First-principles data

Q: What does r2SCAN give for B2 Ho2 Na2 O10 Te1 in P21/c, No. 14?
A: The Na-site V_zz is -1.03 ×10²¹ V/m², the sodium electric field gradient (EFG) asymmetry parameter is 0.33, the magnitude of the Na quadrupole coupling constant is 2.58 MHz, the highest zero-field quadrupole resonance frequency of the Na nuclei is 1.32 MHz, the B-site V_zz is 2.68 ×10²¹ V/m² and the boron electric field gradient (EFG) asymmetry parameter is 0.42.

Task: estimate the r2SCAN+rVV10 result for Cs1 S3 Tm1 Zn1 in Cmcm, No. 63.
Answer: Cs-site V_zz 7.44 ×10²¹ V/m², cesium electric field gradient (EFG) asymmetry parameter 0.40, magnitude of the Cs quadrupole coupling constant 0.617 MHz, highest zero-field quadrupole resonance frequency of the Cs nuclei 0.130 MHz, Zn-site V_zz -4.54 ×10²¹ V/m² and zinc electric field gradient (EFG) asymmetry parameter 0.04

Task: estimate the r2SCAN+rVV10 result for Br4 Cl2 Fr2 Nb1 in I4/mmm, No. 139.
Answer: Br-site V_zz 18.3 ×10²¹ V/m², bromine electric field gradient (EFG) asymmetry parameter 0.49, magnitude of the Br quadrupole coupling constant 136 MHz, highest zero-field quadrupole resonance frequency of the Br nuclei 70.9 MHz, Cl-site V_zz 5.72 ×10²¹ V/m² and chlorine electric field gradient (EFG) asymmetry parameter 0.00

Q: What does r2SCAN give for LiCuPu2O2Se2 in P-4m2?
A: The Li-site V_zz is 0.00 ×10²¹ V/m², the Cu-site V_zz is -0.30 ×10²¹ V/m², the copper electric field gradient (EFG) asymmetry parameter is 0.00, the magnitude of the Cu quadrupole coupling constant is 1.60 MHz, the highest zero-field quadrupole resonance frequency of the Cu nuclei is 0.799 MHz and the Se-site V_zz is 7.21 ×10²¹ V/m².

Q: What does r2SCAN give for Ba1 Ca2 Ni1 Sr1 in P4/mmm, No. 123?
A: The Ni-site V_zz is 1.80 ×10²¹ V/m², the nickel electric field gradient (EFG) asymmetry parameter is 0.00, the magnitude of the Ni quadrupole coupling constant is 7.03 MHz and the highest zero-field quadrupole resonance frequency of the Ni nuclei is 3.52 MHz.

Q: What does r2SCAN give for F10 Pb3 Zr1 in Cmcm, No. 63?
A: The Zr-site V_zz is -7.52 ×10²¹ V/m², the zirconium electric field gradient (EFG) asymmetry parameter is 0.85, the magnitude of the Zr quadrupole coupling constant is 32.0 MHz and the highest zero-field quadrupole resonance frequency of the Zr nuclei is 8.68 MHz.

Task: estimate the r2SCAN result for Ta1 Zn5 Zr6 in Immm, No. 71.
Answer: Ta-site V_zz 3.57 ×10²¹ V/m², tantalum electric field gradient (EFG) asymmetry parameter 0.49, magnitude of the Ta quadrupole coupling constant 273 MHz and highest zero-field quadrupole resonance frequency of the Ta nuclei 57.1 MHz

Task: estimate the r2SCAN result for Ca2 Mg1 Pt3 in R-3m, No. 166.
Answer: Ca-site V_zz -0.07 ×10²¹ V/m², calcium electric field gradient (EFG) asymmetry parameter 0.00, magnitude of the Ca quadrupole coupling constant 0.071 MHz, highest zero-field quadrupole resonance frequency of the Ca nuclei 0.015 MHz, Mg-site V_zz -2.58 ×10²¹ V/m² and magnesium electric field gradient (EFG) asymmetry parameter 0.00

Task: estimate the r2SCAN result for Ge2 In1 Y2 in P4/mbm, No. 127.
Answer: Y-site V_zz 5.13 ×10²¹ V/m², yttrium electric field gradient (EFG) asymmetry parameter 0.35, In-site V_zz -7.74 ×10²¹ V/m², indium electric field gradient (EFG) asymmetry parameter 0.00, magnitude of the In quadrupole coupling constant 144 MHz and highest zero-field quadrupole resonance frequency of the In nuclei 24.1 MHz

Task: estimate the r2SCAN result for Au8 Ti2 Zn1 in C2/m, No. 12.
Answer: Ti-site V_zz 1.49 ×10²¹ V/m², titanium electric field gradient (EFG) asymmetry parameter 0.88, magnitude of the Ti quadrupole coupling constant 8.91 MHz, highest zero-field quadrupole resonance frequency of the Ti nuclei 1.75 MHz, Zn-site V_zz 4.59 ×10²¹ V/m² and zinc electric field gradient (EFG) asymmetry parameter 0.40

Task: estimate the r2SCAN+rVV10 result for H1 Rb1 Te1 in Amm2, No. 38.
Answer: H-site V_zz 3.04 ×10²¹ V/m², hydrogen electric field gradient (EFG) asymmetry parameter 0.01, magnitude of the H quadrupole coupling constant 0.210 MHz, highest zero-field quadrupole resonance frequency of the H nuclei 0.158 MHz, Te-site V_zz 86.8 ×10²¹ V/m² and tellurium electric field gradient (EFG) asymmetry parameter 0.00

Q: What does r2SCAN+rVV10 give for Mg2 Pa1 Te6 Tl3 in C2/m, No. 12?
A: The Mg-site V_zz is -0.08 ×10²¹ V/m², the magnesium electric field gradient (EFG) asymmetry parameter is 0.34, the magnitude of the Mg quadrupole coupling constant is 0.387 MHz, the highest zero-field quadrupole resonance frequency of the Mg nuclei is 0.114 MHz, the Pa-site V_zz is -1.25 ×10²¹ V/m² and the protactinium electric field gradient (EFG) asymmetry parameter is 0.98.

Q: What does r2SCAN give for Al1 Cu3 in Immm, No. 71?
A: The Al-site V_zz is -0.07 ×10²¹ V/m², the aluminum electric field gradient (EFG) asymmetry parameter is 0.16, the magnitude of the Al quadrupole coupling constant is 0.237 MHz and the highest zero-field quadrupole resonance frequency of the Al nuclei is 0.071 MHz.

Task: estimate the r2SCAN+U+rVV10 result for H7 N2 O5 P1 V1 in P21, No. 4.
Answer: V-site V_zz 7.57 ×10²¹ V/m², vanadium electric field gradient (EFG) asymmetry parameter 0.06, magnitude of the V quadrupole coupling constant 9.51 MHz, highest zero-field quadrupole resonance frequency of the V nuclei 2.04 MHz, P-site V_zz 2.36 ×10²¹ V/m² and phosphorus electric field gradient (EFG) asymmetry parameter 0.96

Q: What does r2SCAN give for Ac1 Bi1 O6 Sn1 in P-31c, No. 163?
A: The Bi-site V_zz is 9.62 ×10²¹ V/m², the bismuth electric field gradient (EFG) asymmetry parameter is 0.00, the magnitude of the Bi quadrupole coupling constant is 98.2 MHz, the highest zero-field quadrupole resonance frequency of the Bi nuclei is 16.4 MHz, the Ac-site V_zz is -15.8 ×10²¹ V/m² and the actinium electric field gradient (EFG) asymmetry parameter is 0.00.

Q: What does r2SCAN give for K2 Nb1 O6 Pa1 in P4mm, No. 99?
A: The Nb-site V_zz is 12.4 ×10²¹ V/m², the niobium electric field gradient (EFG) asymmetry parameter is 0.00, the magnitude of the Nb quadrupole coupling constant is 95.9 MHz and the highest zero-field quadrupole resonance frequency of the Nb nuclei is 16.0 MHz.

Q: What does r2SCAN+rVV10 give for Cs2 Sc2 Te6 U1 in C2/m, No. 12?
A: The Cs-site V_zz is -9.61 ×10²¹ V/m², the cesium electric field gradient (EFG) asymmetry parameter is 0.11, the magnitude of the Cs quadrupole coupling constant is 0.797 MHz, the highest zero-field quadrupole resonance frequency of the Cs nuclei is 0.171 MHz, the Sc-site V_zz is -0.34 ×10²¹ V/m² and the scandium electric field gradient (EFG) asymmetry parameter is 0.19.

Q: What does r2SCAN give for Hg2 Na1 in P6/mmm, No. 191?
A: The Na-site V_zz is 0.53 ×10²¹ V/m², the sodium electric field gradient (EFG) asymmetry parameter is 0.00, the magnitude of the Na quadrupole coupling constant is 1.35 MHz and the highest zero-field quadrupole resonance frequency of the Na nuclei is 0.673 MHz.

Task: estimate the r2SCAN result for La2 Mg1 Rh2 in Immm, No. 71.
Answer: La-site V_zz 4.98 ×10²¹ V/m², lanthanum electric field gradient (EFG) asymmetry parameter 0.17, magnitude of the La quadrupole coupling constant 24.8 MHz, highest zero-field quadrupole resonance frequency of the La nuclei 5.29 MHz, Mg-site V_zz 2.88 ×10²¹ V/m² and magnesium electric field gradient (EFG) asymmetry parameter 0.48

Q: What does r2SCAN give for Co2 In1 Sm1 in Pmma, No. 51?
A: The In-site V_zz is 4.37 ×10²¹ V/m², the indium electric field gradient (EFG) asymmetry parameter is 0.19, the magnitude of the In quadrupole coupling constant is 81.6 MHz and the highest zero-field quadrupole resonance frequency of the In nuclei is 13.6 MHz.

Q: What does r2SCAN+rVV10 give for As2 N1 P1 Sr6 in P21/c, No. 14?
A: The N-site V_zz is 1.15 ×10²¹ V/m², the nitrogen electric field gradient (EFG) asymmetry parameter is 0.77, the magnitude of the N quadrupole coupling constant is 0.568 MHz and the highest zero-field quadrupole resonance frequency of the N nuclei is 0.535 MHz.

Q: What does r2SCAN+U give for Ag7 F12 Mn1 in P-1, No. 2?
A: The Mn-site V_zz is 1.11 ×10²¹ V/m², the manganese electric field gradient (EFG) asymmetry parameter is 0.69, the magnitude of the Mn quadrupole coupling constant is 8.88 MHz and the highest zero-field quadrupole resonance frequency of the Mn nuclei is 2.47 MHz.

Q: What does r2SCAN give for ordered SrMg0.5Zn1.5 in Imm2, No. 44?
A: The Mg-site V_zz is 1.77 ×10²¹ V/m², the magnesium electric field gradient (EFG) asymmetry parameter is 0.34, the magnitude of the Mg quadrupole coupling constant is 8.49 MHz and the highest zero-field quadrupole resonance frequency of the Mg nuclei is 2.49 MHz.

Task: estimate the r2SCAN+rVV10 result for Na2 Pb1 S4 Sn1 in Pmn21, No. 31.
Answer: Sn-site V_zz 7.19 ×10²¹ V/m² and tin electric field gradient (EFG) asymmetry parameter 0.64